Calculated properties

With transition-state theory on optB88-vdW//r2SCAN+rVV10, we obtain for (cyclopentadienyl)indium adsorbed on a full inhibitor layer of (dimethylamino)trimethylsilane (bound by SiMe3(NMe2) + H* → SiC3H9* + C2H7N; 2.7 per nm²), less one molecule per cell, on amorphous Al2O3 surface with an OH density of 7.2 nm⁻² (1.11 nm² surface unit cell, gas-phase pressure of 10 Pa) (remark: not checked against measurements; one patch of a glass that a learned potential made; the slab has a lower form; with estimated vibrations) a common logarithm of the fraction of sites occupied by the intact molecule at equilibrium at 250 °C, disregarding reactions of -3.0.
With transition-state theory on optB88-vdW//r2SCAN+rVV10, we obtain for the reaction [C5H7O2]* + Ru(tmm)(CO)3 → [C5H7O2]Ru(tmm)(CO)2* + CO (Ru(tmm)(CO)3 = tricarbonyl(trimethylenemethane)ruthenium) at a full inhibitor layer of acetylacetone (enol) (bound by Hacac + OH* → C5H7O2* + H2O; 2.5 per nm²) on disordered RuO2 on Ru(0001) with an OH density of 3.8 nm⁻² (ruthenium native-oxide model) (1.57 nm² surface unit cell, gas-phase pressure of 10 Pa) (remark: not checked against measurements; its electronic state is in doubt; one patch of a glass that a learned potential made; with estimated vibrations) a log10(net TOF / s⁻¹) at 150 °C, without competing reactions of -5.9, a log10(net TOF / s⁻¹) at 250 °C, without competing reactions of -5.0 and a log10(net TOF / s⁻¹) at 350 °C, without competing reactions of -4.3.
Calculations on the reaction Ru(PhEt)(Et-chd) → Ru(PhEt)* + Et-chd* (Ru(PhEt)(Et-chd) = (1-ethyl-1,4-cyclohexadiene)(ethylbenzene)ruthenium) at a full inhibitor layer of acetic acid (bound by AcOH → C2H3O2* + ½ H2; 6.7 per nm²), less one molecule per cell, on pristine Cu(111) (1.48 nm² supercell) with r2SCAN+rVV10 (remark: not checked against measurements; a surface atom is drawn up, over an unknown barrier; from a constrained structure, not a true saddle; the inhibitors move aside, over an unknown barrier) yield an energy of the transition state with respect to the separated reactants of 2.58 eV, an E_a from the adsorbed state of 3.33 eV and a transition-state energy difference between the inhibited and uninhibited surfaces (inhibited − uninhibited, each at its best site) of 2.86 eV.
Calculations on the reaction Ru(EtCp)2 → C14H17Ru* + H* (by C-H scission, with the H going to the surface's O; Ru(EtCp)2 = bis(ethylcyclopentadienyl)ruthenium) on 0.50 ML O/W(110) in the (2×1) phase (3-fold hollow sites) (1.13 nm² surface unit cell, gas-phase pressure of 10 Pa) with transition-state theory on rev-vdW-DF2//r2SCAN+rVV10 (remark: this method missed its lab check on sticking probabilities; the product can fall back, so it assumes a further step that takes 1 s; with estimated vibrations) yield a log10(net TOF / s⁻¹) at 150 °C, without competing reactions of -6.7, a log10(net TOF / s⁻¹) at 250 °C, without competing reactions of -8.1, a log10(net TOF / s⁻¹) at 350 °C, without competing reactions of -9.1 and a log10(net TOF / s⁻¹) at 450 °C, without competing reactions of -9.8.
With ωB97M-V//r2SCAN+rVV10, we obtain for the reaction Hf(NEtMe)4 → Hf(NEtMe)3* + NEtMe* (with further changes of bonds; Hf(NEtMe)4 = tetrakis(ethylmethylamido)hafnium) on hydroxyl-covered (-111) face of monoclinic-phase HfO2 with 2.3 singly coordinated and 2.3 bridging OH species per nm² (1.31 nm² supercell) (remark: not checked against measurements; other bonds change too) an energy of the adsorbed products relative to the separated reactants, with surface annealing of -3.45 eV.
Calculations on the reaction Ge-H* + HfCl4 → Ge-Cl* + HfHCl3 on germanium (100) surface, 2×1 dimer reconstruction, with one hydrogen atom on each dimer atom (1.28 nm² surface unit cell, gas-phase pressure of 10 Pa) with transition-state theory on r2SCAN+rVV10 (remark: not checked against measurements) yield an Arrhenius desorption energy E_des of the gaseous product, T = 250 °C of 0.69 eV, a log10 A (s⁻¹) for desorption of the gaseous product at 250 °C of 17.5 and a decadic logarithm of the rate constant for release of the gaseous product from the surface in s⁻¹ at 250 °C of 10.8.
With transition-state theory on optB88-vdW//r2SCAN+rVV10, we obtain for the reaction Hf(NEtMe)4 → C12H31HfN4* + H* (by C-H scission; Hf(NEtMe)4 = tetrakis(ethylmethylamido)hafnium) on pristine Co(0001) (1.47 nm² surface unit cell, gas-phase pressure of 10 Pa) (remark: r2SCAN+rVV10 missed its lab check on sticking probabilities; with estimated vibrations) an Arrhenius E_a of the reaction from the adsorbed state at 250 °C of 0.53 eV, a common logarithm of the forward reaction rate coefficient (per second, from the adsorbed state) at 250 °C of 9.8, a log10 k_r (reverse reaction, k_r in s⁻¹) at 250 °C of 6.2 and a log10 of the fraction of impinging molecules that react at 250 °C of 0.0.
With transition-state theory on r2SCAN+rVV10, we obtain for MoOCl4 adsorbed on bare NiAl(110) (0.92 nm² cell) (remark: not checked against measurements) an Arrhenius parameter E_a of molecular desorption at 250 °C of 3.13 eV, a log10 A (s⁻¹), molecular desorption, 250 °C of 17.1, a base-10 logarithm of the rate constant for desorption of the intact molecule in s⁻¹ at 150 °C of -20.2, a base-10 logarithm of the rate constant for desorption of the intact molecule in s⁻¹ at 250 °C of -13.0, a base-10 logarithm of the rate constant for desorption of the intact molecule in s⁻¹ at 350 °C of -8.2 and a base-10 logarithm of the rate constant for desorption of the intact molecule in s⁻¹ at 450 °C of -4.7.
Calculations on the reaction Ru(tmm)(CO)3 → Ru(tmm)(CO)2* + CO (Ru(tmm)(CO)3 = tricarbonyl(trimethylenemethane)ruthenium) at a full inhibitor layer of 3-hexyne (bound by hexyne + H* → C6H11*; 2.8 per nm²), less one molecule per cell, on wurtzite-structure (B4) CoO(0001) with 5.7 bridging OH per nm², standing in for the native oxide of cobalt (1.40 nm² supercell) with r2SCAN+rVV10 (remark: an unconfirmed saddle) yield a reacting Ru···O separation at the transition state of 2.39 Å and a reacting Ru···C separation at the transition state of 2.71 Å.
Calculations on the reaction N-H* + RuCp2 → N-Ru(C5H5)* + CpH (RuCp2 = bis(cyclopentadienyl)ruthenium) on β-Si3N4(0001) slab with coverages of 6.0 nm⁻² for Si-H and 6.0 nm⁻² for NH (1.50 nm² supercell) with rev-vdW-DF2//r2SCAN+rVV10 (remark: r2SCAN+rVV10 missed its lab check on barriers) yield an E_a from the adsorbed state of 2.99 eV and an energy of the transition state with respect to the separated reactants of 2.44 eV.
With transition-state theory on optB88-vdW//r2SCAN+rVV10, we obtain for dicobalt hexacarbonyl tert-butylacetylene adsorbed on methylated a-SiO2 representing SiOCH, with surface densities of 2.8 nm⁻² for Si-CH3 and 1.4 nm⁻² for OH (1.45 nm² surface unit cell, gas-phase pressure of 10 Pa) (remark: not checked against measurements; one patch of a glass that a learned potential made; the slab may have a lower form) a common logarithm of the fraction of sites occupied by the intact molecule at equilibrium at 250 °C, disregarding reactions of -6.1.
Calculations on the reaction MoCl5 → MoCl4* + Cl* at a full inhibitor layer of benzoic acid (bound by PhCOOH → C7H5O2* + ½ H2; 5.6 per nm²), less one molecule per cell, on TiN (100), bare (1.78 nm² surface unit cell, gas-phase pressure of 10 Pa) with transition-state theory on r2SCAN+rVV10 (remark: not checked against measurements; each molecule is taken to wait as the bound ion; from a constrained structure, not a true saddle; the adsorbed precursor is ionized, so this holds only at about one per cell; the top may be a constrained point on the way into the layer; with estimated vibrations) yield a log10(net TOF / s⁻¹) at 250 °C, without competing reactions of -18.8, a log10(net TOF / s⁻¹) at 400 °C, without competing reactions of -12.1 and a log10(net TOF / s⁻¹) at 550 °C, without competing reactions of -8.9.
With transition-state theory on r2SCAN+rVV10, we obtain for tetrakis(dimethylamido)zirconium adsorbed on a full inhibitor layer of aniline (bound by aniline + OH* → C6H6N* + H2O; 2.3 per nm²), less one molecule per cell, on hydroxylated m-ZrO2(-111) with 4.5 bridging OH/nm² (1.33 nm² surface unit cell, gas-phase pressure of 10 Pa) (remark: not checked against measurements; with estimated vibrations) a common logarithm of the fraction of sites occupied by the intact molecule at equilibrium at 250 °C, disregarding reactions of -1.3.
With optB88-vdW//r2SCAN+rVV10, we obtain for the reaction MoO2Cl2 → MoO2Cl2* (between the inhibitors) at a full inhibitor layer of CF3C2H4SH (bound by CF3C2H4SH → C3H4SF3* + ½ H2; 5.9 per nm²), less one molecule per cell, on pristine Mo(110) (1.54 nm² supercell) (remark: not checked against measurements; the reference layer relaxed to a lower form) a reaction energy from the separated reactants to the adsorbed products of -2.59 eV.
With transition-state theory on rev-vdW-DF2//r2SCAN+rVV10, we obtain for the reaction Hf(NMe2)4 → C8H23HfN4* + H* (by C-H scission; Hf(NMe2)4 = tetrakis(dimethylamido)hafnium) at a full inhibitor layer of pyridine (bound by pyridine → C5H4N* + ½ H2; 4.2 per nm²) on bare Pt(111) (1.67 nm² cell, gas at 10 Pa) (remark: not checked against measurements; a product has no bond to the surface, and might desorb; assumes that the H is carried off; no saddle was found; the inhibitors move aside, over an unknown barrier; the products lie above the transition state; with estimated vibrations) a log10(net TOF / s⁻¹) at 150 °C, without competing reactions of -17.2, a log10(net TOF / s⁻¹) at 250 °C, without competing reactions of -14.8 and a log10(net TOF / s⁻¹) at 350 °C, without competing reactions of -13.2.
Calculations on HfCl4 adsorbed on a full inhibitor layer of butanethiol (bound by BuSH + OH* → C4H9S* + H2O; 5.8 per nm²) on hydroxylated hexagonal La2O3(0001), with 10.0 OH per nm² (1.20 nm² cell, gas at 10 Pa) with transition-state theory on optB88-vdW//r2SCAN+rVV10 (remark: not checked against measurements; the slab has a lower form; the surface has many forms, and lower ones may exist; with estimated vibrations) yield a common logarithm of the fraction of sites occupied by the intact molecule at equilibrium at 250 °C, disregarding reactions of -8.9.